Ti2Rh6H (space group Fm-3m) / r2SCAN / Ti-3d N(E$_F$) per eV per Ti atom: 0.42 / Rh-4d N(E$_F$) per eV per Rh atom: 0.49 / H-1s N(E$_F$) per eV per H atom: 0.016
hexagonal NaCaSb (space group P$\bar{6}$2m) / r²SCAN + SOC / spin splitting ΔE$_{VB}$: 0.00 meV / spin splitting Δ$_{CB}$: 0.00 meV